Simulation summary

When a 2D form of HfSeHBr is calculated with EV93 (remark: doubtful), the electron affinity χ is 3.43 eV.
When the (1 0 0) surface plane of alpha-HoSF (3.7 Å thick) is calculated with DFT-PBEsol, the electron affinity χ is 5.81 eV.
We ran DFT-r2SCAN on the (11-20) surface of AlBAs2 [R3m] (9.2 Å film) and found that its electron affinity χ is 4.45 eV.
When the (001) surface of Cu4ZrS4 [I-42m] (5.3 Å film) is calculated with DFT-r2SCAN, the electron affinity χ is 3.87 eV.
We ran DFT-HSE06 on the (100) surface of AgSbS2 [P4mm] (8.2 Å film) and found that its electron affinity χ is 4.31 eV.
When the (0 1 0) surface plane of K2HOBr [P2_1/m] (6.3 Å thick) is calculated with DFT-PBEsol, the electron affinity χ is 1.46 eV.
When the (1 0 0) surface plane of SrGaBi [Pnma] (12.5 Å thick) is calculated with DFT-PBEsol, the electron affinity χ is 3.91 eV.
When a thin film exposing the (100) face of KGeF3 (film thickness ~14 Å, plane indexed on the ordered lattice, Na replacing the outermost K atoms) is calculated with DFT-PBEsol, the electron affinity χ is 2.62 eV.
When the (10-11) surface of ilmenite-type ZnSnO3 [R-3] (17.5 Å film) is calculated with HLE16, the electron affinity χ is 6.03 eV.
When a sheet of PdSeO3 is calculated with AM05, the electron affinity χ is 4.38 eV.
We ran r2SCAN+D3(BJ)-ATM on the (010) surface of Sr2SiO4 [Fddd] (10.2 Å film) and found that its electron affinity χ is 1.90 eV.
When a thin film exposing the (10-10) face of LiTl2TiCl6 (thickness ≈ 12 Å, indices referred to the ordered cell) is calculated with DFT-r2SCAN, the electron affinity χ is 3.96 eV.